Computed values

Within PBEsol, HgBeZnTe$_{3}$ (P3m1) (remark: doubtful) is found to have an average high-frequency dielectric constant of 10.46, an average lattice thermal conductivity at 300 K of 2.588 W/m-K, a κ$_{ph}$(300 K) perpendicular to the c axis of 3.105 W/m-K, a c-axis phonon thermal conductivity κ$_{ph}$ at T = 300 K of 1.555 W/m-K, a direction-averaged lattice contribution to the thermal conductivity at 300 K with every element isotopically pure of 2.673 W/m-K and a long-wavelength refractive index n$_{∞}$ averaged over polarisation directions of 3.234.
Cs2TeS2 (Cmc21) was studied in PBEsol (remark: doubtful), where its average high-frequency dielectric constant equals 6.104 and its long-wavelength refractive index n$_{∞}$ averaged over polarisation directions equals 2.471.